Q: What does r2SCAN on HSE06 geometries give for Ti on Zr's site next to a vacancy of O in monoclinic ZrO2 (space group P21/c) (charge 0, spin 1, on the O site with 3 Zr at a mean 2.09 Å, about C1 symmetry, nucleus: Zr with 6 O at 2.03 to 2.26 Å, 3.39 Å from the atom with the most spin) (remark: hardly checked against measurements for such a metal; the isotropic part is numerically unsure by about 3 MHz; the isotropic part lacks core polarization; in a test radical the isotropic part was over 25% off the all-electron value)?
A: The ⁹¹Zr Fermi contact term A_iso is -10.2 MHz.